We ran ωB97X-D3(BJ) on gaseous Ir(hfac)(CO) (name: carbonyl(hexafluoroacetylacetonato)iridium) and found that its Hirshfeld charge of the iridium atom is 0.16 e, its Hirshfeld charge on the hexafluoroacetylacetonato ligand is -0.15 e and its net Hirshfeld charge on coordinated CO is -0.01 e.
We ran ωB97X-D3(BJ) on gaseous IrBr3⁻ (doublet, anion of: iridium tribromide) (remark: a ground state's spin is unsure) and found that its Hirshfeld charge of the iridium atom is -0.03 e, its minimum Hirshfeld charge on a single Br atom is -0.34 e, its maximum Br partial atomic charge (Hirshfeld) is -0.29 e, its Hirshfeld atomic spin population of iridium is 0.85, its lowest Hirshfeld spin population on a single Br atom is -0.02 and its maximum Hirshfeld Nα − Nβ on one Br atom is 0.08.
When gaseous Ir(SiH3)(CO)2 (name: dicarbonyl(silyl)iridium) is calculated with ωB97X-D3(BJ), the Hirshfeld charge of the iridium atom is -0.01 e, the Hirshfeld partial charge on the silyl ligand is -0.01 e and the charge per CO ligand (Hirshfeld) is 0.01 e.
When gaseous IrBr4 (name: iridium tetrabromide) is calculated with ωB97X-D3(BJ) (remark: a ground state's spin is unsure), the Hirshfeld charge of the iridium atom is 0.24 e, the Hirshfeld charge q(Br) per atom is -0.06 e, the Hirshfeld atomic spin population of iridium is 0.66 and the unpaired spin population on each bromine from Hirshfeld analysis is 0.09.
We ran ωB97X-D3(BJ) on gaseous IrS (name: iridium monosulfide) and found that its Hirshfeld charge of the iridium atom is 0.10 e, its Hirshfeld charge of the sulfur atom is -0.10 e, its Hirshfeld atomic spin population of iridium is 2.07 and its Hirshfeld atomic spin population of sulfur is 0.93.
We ran ωB97X-D3(BJ) on gaseous Ir(CO)3⁺ (singlet, cation of: tricarbonyliridium) and found that its Hirshfeld charge of the iridium atom is 0.32 e, its minimum Hirshfeld charge on a single CO ligand is 0.20 e and its highest Hirshfeld charge on any carbonyl ligand is 0.24 e.
When gaseous Ir(MeCp)(CO) (name: carbonyl(methylcyclopentadienyl)iridium) is calculated with ωB97X-D3(BJ) (remark: a ground state's spin is unsure), the Hirshfeld charge of the iridium atom is 0.02 e, the sum of Hirshfeld atomic charges over the MeCp ligand is 0.06 e, the net Hirshfeld charge on coordinated CO is -0.08 e, the Hirshfeld atomic spin population of iridium is 1.40, the integrated Hirshfeld spin density on the methylcyclopentadienyl ligand is 0.39 and the Hirshfeld spin population of the CO ligand is 0.20.
We ran ωB97X-D3(BJ) on gaseous Ir(CO)2⁻ (singlet, anion of: dicarbonyliridium) and found that its Hirshfeld charge of the iridium atom is -0.33 e and its charge per CO ligand (Hirshfeld) is -0.34 e.